diffusion of the interstitial H along the Σ3 (111)[1-10] symmetric tilt grain boundary in rock-salt TiN was studied in r²SCAN (remark: not checked against measurements), where its E_m along [1-10] equals 1.50 eV, its E_m along [11-2] equals 1.50 eV, its lowest-direction migration energy relative to bulk equals 1.06 eV and its migration barrier in the easiest direction minus the bulk's, plus the segregation energy equals -0.35 eV. Within r²SCAN, K migration by the interstitial mechanism in Ta4N5 (space group I4/m) (remark: not checked against measurements) is found to have a migration energy for three-dimensional diffusion of 5.33 eV and a solution energy at the highest saddle point, relative to bulk K of 9.52 eV.